DFT results

Hf₄C₃N (space group Pm3̄m, #221) by SCAN -> V/N 12 Å^3/atom
ZnS (space group R3m), As substituting for S, under -1% of biaxial strain in the (111) plane, 1 in 16 by PBE+D3(BJ) (remark: doubtful: it includes the strain energy of another functional's geometry) -> substitutional energy 2.8 eV
double perovskite Ba2MgWO6 (space group Fm-3m) by GGA-PBE -> computed energy band gap 2.9 eV
Mo₂CSi (space group Pmn2₁, #31), (100) slab, film 8.9 angstroms in thickness by DFT-LDA (remark: doubtful: it includes the strain energy of another functional's geometry) -> surface energy σ 3.1 J/m2
CoAg (space group P4/nmm), (110) surface, 3.9 Å film by GGA-PBEsol -> surface energy σ 1.7 J/m2
LaTaO₄ (lanthanum orthotantalate) (space group Cmc2₁, #36), neutral interstitial hydrogen atom (Hᵢ), relative to the pure elements, supercell of 24 atoms by DFT-LDA -> energy of formation 1.3 eV
Si₇C (space group P4̄3m, #215) by DFT-LDA -> near-Fermi-level density of states (DOS, window half-width ≈ 0.4 eV) 0.090 states/eV per atom, max. Γ phonon freq. (computed cell) 604.3 cm^-1, mixing energy relative to C and Si in the Fd3̄m structure 178.4 meV per atom
WN (space group P63mc) by GGA-PBE -> lattice parameter a 2.916 Å, unit-cell edge length c 6.445 Å, crystal density 13.84 g/cm^3, mean NN distance 2.000 Å, shortest interatomic distance 2.000 Å; vs measured: WN (phase not stated): density 15940 kg/m³